[r²SCAN] CsZn4P2As (space group P4/mmm), neutral As vacancy, 32-atom cell, from the pure elements (remark: doubtful): formation energy E_f = 2.11 eV
[PET-MAD-S 1.6 (machine-learned potential)] V₂Nb₃HfN₆ (space group #156), neutral vanadium-site vacancy (site 1 of 2), 48-atom cell, from the pure elements: formation energy E_f = 2.94 eV